We ran GGA-PBEsol on the (110) surface of Li2O in Fm-3m (8.1 Å film) and found that its ionization potential is 4.91 eV. When the (010) facet of MgBeCd₂Te₄ in Cm (8.8 Å film) is calculated with HSE, the ionization potential is 5.94 eV.